Q: What does revPBE+D3 give for a neutral bismuth-on-antimony antisite defect (Bi_Sb) (site 1 of 3) in BiSb3Te6 in Cm (30-atom supercell, referenced to the pure elements) (remark: doubtful: it includes the strain energy of another functional's geometry)?
A: The defect formation energy is -0.20 eV.

Q: What does PET-MAD-S 1.6 (machine-learned potential) give for a neutral Ge vacancy (next to 2 Ge, 3 Si and 5 W) in WGeSi in Cm (36-atom cell, from the pure elements)?
A: The defect formation energy is 1.05 eV.